Calculated properties

Calculations on SrNiAgGe (space group P4/nmm) with GGA-PBEsol yield a lowest zone-center optical phonon frequency (negative if imaginary) of 35.25 cm⁻¹.